Relaxed structures from a DFT study of an O vacancy holding one H in amorphous In-Sn-Zn oxide (In:Sn:Zn = 4:1:1)

They can include metastable forms and reference structures, such as a clean host or a free molecule. Learned potentials proposed many of the starting structures, and made any amorphous part.

A periodic cell (HIn40O89Sn10Zn10, charge +1), relaxed in r2SCAN:
150
Lattice="12.4089 0 0 0 12.4089 0 0 0 12.4089" pbc="T T T"
O 5.3 10.582 0.137
In 11.436 1.239 0.18
In 9.713 4.311 0.344
O 8.25 5.844 0.328
O 1.666 2.203 0.483
In 4.918 0.236 0.659
In 5.406 8.316 0.796
In 0.868 10.802 0.753
O 11.463 3.264 0.97
In 3.289 3.511 1.062
O 1.673 4.915 1.112
O 6.988 0.329 1.18
Sn 2.212 7.871 1.208
Zn 8.623 7.646 1.268
O 9.943 10.356 1.425
O 2.855 11.632 1.387
O 6.413 3.335 1.626
O 10.634 7.234 1.603
O 5.668 6.449 1.72
In 7.775 10.893 1.727
O 12.398 0.041 1.752
In 8.128 1.958 1.839
O 10.071 1.184 1.913
O 4.077 1.691 1.94
O 3.82 8.862 2.04
O 0.739 9.09 1.974
O 7.241 8.899 2.053
In 1.918 0.933 2.214
In 7.252 5.168 2.215
O 9.195 3.942 2.582
Zn 10.554 11.91 2.751
In 11.208 8.87 2.872
In 11.337 2.649 3.009
O 2.345 6.773 3.005
O 3.61 4.202 3.067
O 8.388 6.593 3.132
In 3.477 10.656 3.145
In 1.491 4.718 3.255
In 4.423 6.153 3.304
O 1.136 2.49 3.475
In 5.319 2.76 3.466
O 5.601 11.313 3.48
O 8.602 11.527 3.618
In 10.214 5.847 3.724
O 7.333 1.738 3.827
H 5.836 10.425 3.805
O 11.827 4.497 3.922
O 6.1 4.718 3.973
O 11.403 10.697 4.061
O 2.189 12.214 4.065
O 11.795 7.237 4.246
In 7.483 8.132 4.22
O 9.596 8.575 4.235
O 2.269 9.402 4.355
O 10.483 1.79 4.691
O 5.45 7.298 4.788
Zn 2.284 1.662 4.88
O 4.246 1.772 4.91
In 1.407 7.533 4.884
In 7.062 12.244 4.866
In 8.656 2.91 5.079
In 0.855 10.804 5.108
O 1.612 5.411 5.317
In 9.501 10.353 5.275
O 9.551 4.758 5.548
Sn 4.275 8.933 5.514
O 7.337 9.817 5.524
In 6.43 5.28 5.92
O 6.645 2.983 6.014
Zn 10.992 7.981 6.012
In 12.179 4.668 6.143
O 7.872 6.834 6.197
O 0.297 8.94 6.202
O 0.365 0.12 6.292
O 9.615 12.027 6.45
Sn 11.02 1.137 6.532
O 2.984 7.654 6.487
In 4.554 2.616 6.739
O 2.442 10.758 6.798
O 6.815 0.156 6.917
O 2.41 2.103 6.861
O 4.567 4.778 6.886
O 9.355 2.311 7.095
O 11.122 6.294 7.111
O 9.693 9.056 7.066
O 12.039 2.815 7.226
Zn 2.815 5.769 7.163
O 5.234 9.225 7.286
Sn 2.118 0.144 7.49
Sn 9.214 5.625 7.497
In 7.487 8.501 7.471
Zn 1.56 9.183 7.638
In 7.408 2.19 7.843
O 7.507 4.61 7.783
O 1.091 5.018 7.9
In 5.546 11.186 8.019
O 4.067 0.332 8.098
In 8.897 11.741 8.429
O 10.845 0.505 8.542
In 1.354 3.054 8.591
O 5.531 2.724 8.677
O 7.469 10.208 8.748
O 6.258 7.187 8.783
O 10.263 4.498 8.942
In 5.644 5.061 8.858
O 8.97 7.127 8.934
In 4.331 8.054 8.939
Zn 10.329 8.612 8.856
O 1.075 0.728 9.068
O 3.778 5.962 9.221
O 2.202 8.146 9.16
O 0.594 10.3 9.208
In 10.276 2.455 9.331
In 12.008 5.595 9.411
O 8.455 1.279 9.499
O 10.207 10.423 9.663
O 3.021 2.501 9.797
O 4.595 9.957 9.769
O 6.166 12.252 9.805
Sn 4.704 1.27 9.88
O 11.741 7.636 9.92
Sn 11.91 11.845 9.85
O 1.173 4.599 10.516
O 6.88 4.945 10.492
Sn 0.968 8.818 10.548
O 11.86 2.29 10.716
In 7.761 6.826 10.66
In 6.496 10.226 10.75
In 1.842 1.319 11.06
In 2.928 5.631 11.109
O 3.622 0.168 11.242
Zn 7.63 0.763 11.27
Zn 3.659 10.595 11.356
O 10.481 12.264 11.363
O 5.8 1.721 11.547
O 6.555 8.264 11.486
O 0.635 12.116 11.516
O 11.076 5.448 11.593
O 9.394 8.266 11.733
Sn 9.906 10.329 11.761
O 8.065 11.11 11.818
O 4.3 4.229 11.869
O 11.816 9.52 11.876
In 6.365 3.673 11.959
O 2.169 9.6 11.961
O 0.877 7.275 12.059
Sn 11.233 7.385 12.091
O 8.45 2.706 12.19
Zn 0.385 4.153 12.258
O 3.581 7.21 12.295

A periodic cell (HIn40O89Sn10Zn10, charge +1), relaxed in HSE06:
150
Lattice="12.4089 0 0 0 12.4089 0 0 0 12.4089" pbc="T T T"
O 5.31 10.605 0.13
In 11.444 1.25 0.175
O 8.257 5.872 0.321
In 9.708 4.328 0.353
O 1.659 2.2 0.483
In 4.912 0.243 0.664
In 0.887 10.797 0.724
In 5.401 8.328 0.81
O 11.45 3.253 0.969
In 3.235 3.528 1.09
O 6.957 0.323 1.249
O 1.63 4.914 1.212
Sn 2.204 7.857 1.221
Zn 8.635 7.671 1.261
O 9.898 10.395 1.411
O 2.851 11.628 1.409
O 6.437 3.363 1.608
O 10.626 7.3 1.587
O 12.399 0.03 1.715
In 7.77 10.898 1.729
In 8.133 1.965 1.804
O 5.684 6.482 1.753
O 10.072 1.194 1.92
O 4.073 1.715 1.917
O 0.699 9.067 1.893
O 3.798 8.88 2.009
O 7.246 8.913 2.062
In 1.905 0.922 2.204
In 7.267 5.191 2.205
O 9.219 3.982 2.542
Zn 10.557 11.902 2.723
In 11.236 8.851 2.911
In 11.346 2.655 3.012
O 2.375 6.784 3.027
O 3.616 4.221 3.081
O 8.415 6.595 3.138
In 3.415 10.625 3.178
In 1.491 4.728 3.315
In 4.439 6.155 3.319
In 5.319 2.795 3.414
O 1.149 2.494 3.459
O 5.515 11.323 3.545
O 8.518 11.523 3.653
O 7.345 1.792 3.796
In 10.208 5.811 3.765
H 5.776 10.448 3.869
O 11.821 4.47 3.98
O 6.127 4.709 3.961
O 11.358 10.699 4.053
O 2.171 12.234 4.062
O 11.804 7.204 4.216
In 7.502 8.104 4.22
O 2.078 9.438 4.242
O 9.62 8.575 4.285
O 10.488 1.78 4.69
O 5.495 7.244 4.81
In 6.967 12.343 4.796
Zn 2.33 1.652 4.852
O 4.296 1.806 4.885
In 1.403 7.564 4.884
In 8.671 2.883 5.091
In 0.802 10.816 5.109
O 1.603 5.43 5.349
In 9.424 10.365 5.276
O 9.46 4.747 5.534
Sn 4.339 8.902 5.506
O 7.317 9.716 5.545
In 6.484 5.254 5.903
O 6.686 2.976 6.025
Zn 10.955 7.993 6.001
In 12.197 4.677 6.18
O 7.887 6.805 6.247
O 0.269 8.922 6.209
O 0.354 0.115 6.298
O 2.989 7.657 6.443
Sn 11.022 1.123 6.527
O 9.63 12.007 6.475
In 4.592 2.638 6.709
O 6.734 0.165 6.836
O 2.46 2.057 6.839
O 2.404 10.754 6.763
O 4.608 4.781 6.881
O 11.082 6.272 7.045
O 9.368 2.286 7.099
O 9.667 9.069 7.102
O 12.065 2.796 7.185
Zn 2.826 5.784 7.163
O 5.222 9.225 7.299
Sn 2.12 0.116 7.481
Sn 9.214 5.609 7.516
In 7.493 8.501 7.466
Zn 1.554 9.181 7.624
In 7.411 2.126 7.827
O 7.525 4.586 7.813
O 1.095 4.983 7.949
In 5.566 11.182 8.01
O 4.035 0.255 8.145
In 8.972 11.681 8.444
O 10.88 0.49 8.543
In 1.375 2.998 8.521
O 5.533 2.677 8.643
O 7.475 10.223 8.738
In 5.679 5.087 8.828
O 6.278 7.212 8.801
O 10.316 4.471 8.926
In 4.35 8.072 8.947
Zn 10.324 8.581 8.88
O 1.093 0.728 9.05
O 8.989 7.075 8.978
O 3.812 5.98 9.208
O 2.226 8.167 9.154
O 0.597 10.296 9.217
In 10.29 2.43 9.317
O 8.482 1.243 9.461
In 12.03 5.549 9.5
O 10.228 10.415 9.676
O 3.014 2.497 9.77
O 4.627 9.952 9.785
O 6.162 12.258 9.782
Sn 4.692 1.254 9.861
O 11.77 7.611 9.919
Sn 11.939 11.843 9.86
O 6.806 4.981 10.527
Sn 0.979 8.81 10.541
O 1.201 4.637 10.595
O 11.856 2.278 10.703
In 7.745 6.831 10.676
In 6.505 10.23 10.755
In 1.843 1.348 11.054
In 2.978 5.628 11.085
Zn 7.608 0.748 11.195
O 3.625 0.198 11.252
Zn 3.668 10.616 11.349
O 10.521 12.257 11.363
O 5.814 1.712 11.517
O 6.569 8.282 11.517
O 0.67 12.128 11.498
O 11.071 5.48 11.63
O 9.411 8.303 11.716
O 11.815 9.54 11.847
Sn 9.908 10.349 11.762
O 8.07 11.15 11.786
O 4.27 4.207 11.907
O 2.178 9.607 11.927
In 6.336 3.658 11.952
O 0.871 7.299 12.065
Sn 11.24 7.427 12.097
O 8.448 2.732 12.184
Zn 0.382 4.201 12.318
O 3.565 7.181 12.321

A periodic cell (HIn40O89Sn10Zn10, charge +1), relaxed in r2SCAN:
150
Lattice="12.4089 0 0 0 12.4089 0 0 0 12.4089" pbc="T T T"
In 11.347 1.298 0.123
O 5.364 10.697 0.258
O 1.698 2.319 0.394
In 9.689 4.386 0.409
O 8.169 5.889 0.363
In 4.904 0.416 0.629
In 0.81 10.817 0.743
In 5.366 8.246 0.798
O 6.993 0.471 1.037
O 11.448 3.269 0.972
In 3.304 3.645 1.107
Sn 2.166 7.887 1.227
O 2.852 11.699 1.219
O 1.63 4.957 1.271
Zn 8.599 7.682 1.298
O 10.053 10.287 1.433
O 12.383 0.135 1.615
O 10.573 7.222 1.567
O 6.401 3.412 1.667
O 5.562 6.445 1.797
In 7.293 10.944 1.776
O 10.043 1.221 1.915
O 4.03 1.798 1.938
In 8.116 2.022 1.855
O 3.776 8.899 1.959
O 7.188 8.876 2.028
In 1.896 0.997 2.072
O 0.775 9.179 2.103
In 7.21 5.25 2.271
O 9.184 4.033 2.558
Zn 10.35 11.871 2.651
In 11.127 8.878 2.814
In 3.607 10.74 2.947
In 11.382 2.588 3.019
O 3.609 4.286 3.137
O 2.306 6.845 3.064
O 8.339 6.67 3.199
In 1.473 4.675 3.349
O 5.567 11.369 3.27
O 1.155 2.458 3.48
In 5.314 2.849 3.467
In 4.376 6.274 3.453
O 8.465 11.517 3.534
O 7.305 1.738 3.812
In 10.125 5.78 3.802
O 2.099 12.146 3.803
O 11.751 4.42 4.043
O 6.026 4.869 4.042
O 11.33 10.744 3.98
O 11.749 7.22 4.144
In 7.367 8.246 4.224
O 9.559 8.615 4.271
O 2.653 9.527 4.465
O 10.516 1.689 4.685
O 5.193 7.83 4.678
Zn 2.372 1.531 4.832
In 6.817 12.136 4.777
O 4.324 1.777 4.874
In 1.339 7.49 4.852
In 0.823 10.799 4.855
In 8.676 2.724 5.119
In 9.422 10.421 5.224
O 1.593 5.385 5.348
O 9.164 4.731 5.498
O 7.312 9.895 5.566
H 3.126 12.387 5.766
In 6.673 5.109 5.949
Zn 10.909 8.042 5.88
Sn 3.972 8.996 5.872
O 0.326 8.996 6.022
O 6.679 2.923 6.053
In 12.232 4.611 6.208
O 7.775 6.903 6.193
O 0.419 12.341 6.252
Sn 11.094 1.003 6.503
O 2.792 7.535 6.519
O 9.633 11.99 6.48
In 4.556 2.655 6.723
O 2.466 2.195 6.795
O 11.048 6.273 6.84
O 6.777 0.127 6.863
O 4.662 4.819 6.87
O 9.388 2.222 7.114
O 9.71 9.087 7.078
O 2.774 10.37 7.116
O 12.047 2.708 7.182
Zn 2.852 5.703 7.283
O 5.265 9.248 7.331
Sn 2.321 12.385 7.312
Sn 9.245 5.64 7.505
In 7.503 8.539 7.478
Zn 1.436 9.061 7.668
In 7.409 2.058 7.86
O 7.586 4.593 7.858
O 1.078 4.929 7.986
In 5.576 11.226 8.1
O 4.145 0.375 8.159
O 10.916 0.441 8.52
In 1.384 2.876 8.459
In 8.965 11.682 8.469
O 5.569 2.755 8.665
O 10.383 4.479 8.838
In 5.707 5.089 8.827
O 6.291 7.249 8.836
O 7.458 10.224 8.792
O 1.222 0.559 8.91
O 9.011 7.12 8.927
Zn 10.374 8.603 8.853
O 0.502 10.125 9.148
In 10.333 2.422 9.217
O 3.833 5.975 9.197
O 2.23 8.065 9.236
In 4.387 8.099 9.165
O 8.52 1.243 9.522
In 12.066 5.492 9.571
O 10.213 10.39 9.695
O 2.998 2.556 9.787
Sn 11.99 11.776 9.797
Sn 4.704 1.35 9.886
O 11.762 7.57 9.923
O 4.588 10.032 9.886
O 6.206 12.32 9.879
O 6.884 5.027 10.502
O 11.949 2.222 10.605
Sn 0.978 8.767 10.588
O 1.207 4.652 10.685
In 7.761 6.902 10.662
In 6.496 10.297 10.829
In 1.807 1.331 10.998
In 2.974 5.643 11.066
O 3.644 0.248 11.242
Zn 7.608 0.821 11.307
O 10.558 12.232 11.343
O 0.761 12.008 11.395
O 5.781 1.863 11.526
O 6.444 8.288 11.456
Zn 3.63 10.69 11.516
O 10.996 5.454 11.577
O 9.348 8.275 11.698
Sn 9.901 10.339 11.807
O 4.33 4.307 11.909
O 11.812 9.492 11.87
O 8.076 11.105 11.899
In 6.4 3.778 11.989
O 2.156 9.577 12.001
O 0.819 7.278 12.145
Sn 11.179 7.387 12.072
O 8.457 2.776 12.214
O 3.535 7.213 12.29
Zn 0.464 4.119 12.382

A periodic cell (HIn40O89Sn10Zn10, charge +1), relaxed in HSE06:
150
Lattice="12.4089 0 0 0 12.4089 0 0 0 12.4089" pbc="T T T"
Zn 0.452 4.143 0.01
In 11.327 1.328 0.134
O 5.386 10.748 0.272
O 1.716 2.339 0.365
In 9.688 4.425 0.412
O 8.179 5.956 0.352
In 4.92 0.456 0.595
In 0.799 10.84 0.717
In 5.338 8.235 0.796
O 11.434 3.268 1.003
O 6.975 0.462 1.127
In 3.266 3.672 1.107
Sn 2.142 7.916 1.245
O 2.856 11.708 1.201
O 1.597 4.937 1.348
Zn 8.591 7.752 1.297
O 9.934 10.331 1.447
O 0.008 0.184 1.557
O 6.407 3.462 1.62
O 10.55 7.311 1.558
In 8.124 2.062 1.799
O 5.557 6.47 1.827
O 10.034 1.228 1.942
O 4.039 1.831 1.908
O 3.762 8.921 1.938
In 7.157 10.968 1.927
In 1.912 1.004 2.023
O 7.149 8.903 2.066
O 0.758 9.222 2.11
In 7.218 5.291 2.247
O 9.158 4.117 2.499
Zn 10.193 11.876 2.724
In 11.088 8.92 2.837
In 3.556 10.738 2.933
In 11.456 2.515 3.032
O 2.301 6.87 3.074
O 3.607 4.294 3.153
O 8.333 6.684 3.237
O 5.484 11.381 3.332
In 5.307 2.926 3.398
In 1.458 4.641 3.387
O 1.213 2.436 3.468
In 4.363 6.282 3.466
O 8.304 11.596 3.671
O 7.338 1.883 3.756
In 10.108 5.73 3.808
O 2.08 12.142 3.77
O 6.034 4.882 4.036
O 11.295 10.773 3.959
O 11.727 4.354 4.063
O 11.683 7.202 4.13
In 7.336 8.228 4.215
O 9.525 8.697 4.281
O 2.647 9.546 4.467
In 6.554 0.099 4.716
O 10.555 1.609 4.683
O 5.16 7.815 4.691
Zn 2.501 1.443 4.789
O 4.555 1.644 4.823
In 1.282 7.466 4.838
In 0.784 10.786 4.816
In 8.757 2.678 5.122
O 1.541 5.379 5.343
In 9.228 10.449 5.278
O 9.134 4.68 5.474
O 7.267 9.692 5.672
H 3.166 12.317 5.761
In 6.777 5.031 5.918
Zn 10.847 8.059 5.864
Sn 3.932 8.969 5.87
O 0.301 8.974 5.982
O 6.755 2.879 6.057
In 12.209 4.599 6.23
O 0.444 12.297 6.244
O 7.838 6.789 6.325
Sn 11.126 0.945 6.513
O 2.752 7.508 6.498
O 9.692 11.919 6.564
O 2.587 2.19 6.674
In 4.647 2.633 6.678
O 6.729 0.159 6.795
O 11.011 6.238 6.81
O 4.727 4.789 6.851
O 9.443 2.173 7.105
O 12.101 2.662 7.118
O 9.685 9.032 7.131
O 2.72 10.32 7.106
Zn 2.875 5.695 7.297
Sn 2.337 12.301 7.295
O 5.182 9.249 7.352
In 7.505 8.506 7.491
Sn 9.244 5.635 7.556
Zn 1.391 9.019 7.663
In 7.459 2.057 7.874
O 7.635 4.509 7.904
O 1.1 4.872 7.996
In 5.627 11.221 8.052
O 4.128 0.299 8.155
In 1.465 2.809 8.311
O 10.978 0.436 8.544
In 9.013 11.649 8.532
O 5.585 2.705 8.631
O 1.252 0.567 8.849
O 10.454 4.446 8.827
In 5.751 5.121 8.778
O 7.461 10.23 8.771
O 6.298 7.281 8.86
Zn 10.354 8.576 8.902
O 9.039 7.047 9.025
In 4.378 8.13 9.141
In 10.395 2.399 9.21
O 3.87 5.989 9.169
O 0.509 10.097 9.162
O 2.228 8.047 9.258
O 8.573 1.231 9.493
In 12.1 5.467 9.613
O 2.999 2.542 9.722
O 10.251 10.391 9.717
Sn 4.7 1.323 9.842
Sn 12.023 11.747 9.811
O 6.198 12.323 9.812
O 4.594 10.016 9.935
O 11.784 7.554 9.953
O 6.806 5.068 10.522
O 11.958 2.229 10.642
Sn 0.985 8.758 10.61
In 7.744 6.909 10.705
O 1.233 4.733 10.758
In 6.487 10.31 10.833
In 1.79 1.376 10.962
In 3.03 5.657 11.037
O 3.648 0.297 11.238
Zn 7.614 0.782 11.227
O 0.853 11.989 11.334
O 10.64 12.221 11.364
O 5.829 1.833 11.476
O 6.481 8.324 11.517
Zn 3.617 10.727 11.533
O 11 5.487 11.614
O 9.354 8.337 11.692
O 8.101 11.232 11.711
Sn 9.882 10.382 11.826
O 4.311 4.287 11.916
O 11.801 9.531 11.881
In 6.378 3.755 11.953
O 2.153 9.576 12.01
Sn 11.164 7.43 12.078
O 8.469 2.818 12.202
O 0.79 7.323 12.196
O 3.507 7.192 12.329
